First-principles data

Crystal & Space group & Functional & Remark & Result \\
\hline
Rh2CdIn & P4/mmm, tetragonal & PET-OMat-S (machine-learned potential) & - & shear modulus (VRH average) 62.81 GPa; Hill-averaged Young's modulus 163.9 GPa; elastic constant C11 198.6 GPa; elastic constant C12 111.7 GPa; elastic constant C13 110.9 GPa; elastic constant C33 193.3 GPa \\
Ru5Ir & P-62m, hexagonal & BEEF-vdW & - & orientationally averaged unscreened plasma frequency 7.443 eV; free-carrier plasma energy in the ab plane 7.152 eV; unscreened plasma frequency along c 7.991 eV; mean ρ_0 × λ over crystal directions 5.258 10⁻¹⁶ Ω m²; ρλ perpendicular to the c-axis 5.676 10⁻¹⁶ Ω m²; bulk resistivity × MFP, c direction 4.585 10⁻¹⁶ Ω m² \\
KBa2AgBr6 & R3, rhombohedral & r2SCAN & - & volume per atom 38.4 Å³ per atom \\
Ag4CuAl5 & P-6m2, hexagonal & EAM (force field) & doubtful: it relaxed to a cell whose proportions differ from the given one's by over 8% & volume per atom 16.3 Å³ per atom \\